Calculated properties

Task: estimate the PBEsol on rescaled r2SCAN geometries result for interstitial H in TiAl3 (space group I4/mmm) (another low site, H next to 3 Al and 2 Ti, 1.72 Å from the nearest ideal Al site) (remark: not checked against measurements).
Answer: relative energy E_rel with respect to the site most favoured by r2SCAN (H with 1 Ti and 4 Al neighbours, no zero-point correction) 0.19 eV

Task: estimate the r2SCAN result for a fluorine interstitial defect (Fᵢ) in TiSi₂ (space group Cmcm, No. 63) (another low site, F next to 1 Si and 2 Ti, 1.18 Å from the nearest ideal Si site) (remark: not checked against measurements).
Answer: relative energy E_rel with respect to the site most favoured by r2SCAN (F with 1 Si and 2 Ti neighbours, no zero-point correction) 0.02 eV

Q: What does PBEsol on rescaled r2SCAN geometries give for a phosphorus interstitial defect (Pᵢ) in Cu (space group Fm3̄m, No. 225) (another low site, P next to 7 Cu, 1.56 Å from the nearest ideal Cu site) (remark: not checked against measurements)?
A: The relative energy (above r2SCAN's most stable site, which has P next to 6 Cu, host Cu displaced off the lattice sites; without zero-point energy) is 0.04 eV.

Q: What does RPBE on rescaled r2SCAN geometries give for a hydrogen interstitial defect (Hᵢ) in Ti₂AlC (space group P6₃/mmc, No. 194) (another low site, H next to 3 Ti and 3 Al and 1 C, 2.07 Å from the nearest ideal Ti site) (remark: not checked against measurements)?
A: The relative energy E_rel with respect to the site most favoured by r2SCAN (H with 1 Al and 3 Ti neighbours, no zero-point correction) is 0.15 eV.

Q: What does RPBE on rescaled r2SCAN geometries give for a fluorine interstitial defect (Fᵢ) in NiSi (space group Pnma, No. 62) (another low site, F takes a site of Si and pushes that atom out, F next to 1 Si and 2 Ni, host Si displaced off the lattice sites, 0.64 Å from the nearest ideal Si site) (remark: not checked against measurements)?
A: The relative energy (above r2SCAN's most stable site, which has F next to 1 Si and 2 Ni, host Si displaced off the lattice sites; without zero-point energy) is 0.15 eV.

Q: What does r2SCAN give for a phosphorus interstitial defect (Pᵢ) in NiAl (space group Pm3̄m, No. 221) (another low site, P next to 4 Ni and 2 Al, 1.41 Å from the nearest ideal Ni site) (remark: not checked against measurements)?
A: The relative energy E_rel with respect to the site most favoured by r2SCAN (P with 4 Ni and 4 Al neighbours, no zero-point correction) is 0.00 eV.

Task: estimate the r2SCAN result for a hydrogen interstitial defect (Hᵢ) in Mo₃Si (space group Pm3̄n, No. 223) (another low site, H next to 3 Mo and 1 Si, 1.75 Å from the nearest ideal Si site) (remark: not checked against measurements).
Answer: ZPE-uncorrected site energy measured from the r2SCAN-preferred hydrogen site (4-fold coordinated by molybdenum) 0.12 eV

Task: estimate the RPBE on rescaled r2SCAN geometries result for interstitial H in Ta2N (space group P-31m) (another low site, H next to 6 Ta and 2 N, 2.14 Å from the nearest ideal Ta site) (remark: not checked against measurements).
Answer: relative energy E_rel with respect to the site most favoured by r2SCAN (H with 6 Ta and 2 N neighbours, no zero-point correction) 0.06 eV

Q: What does r2SCAN give for a helium interstitial defect (Heᵢ) in Rh (space group Fm3̄m, No. 225) (another low site, He next to 4 Rh, 1.65 Å from the nearest ideal Rh site) (remark: not checked against measurements)?
A: The ZPE-uncorrected site energy measured from the r2SCAN-preferred helium site (6-fold coordinated by rhodium) is 0.15 eV.

Task: estimate the PBEsol on rescaled r2SCAN geometries result for a helium interstitial defect (Heᵢ) in Ir (space group Fm3̄m, No. 225) (another low site, He next to 3 Ir, 1.62 Å from the nearest ideal Ir site) (remark: not checked against measurements).
Answer: ZPE-uncorrected site energy measured from the r2SCAN-preferred helium site (4-fold coordinated by iridium) 0.02 eV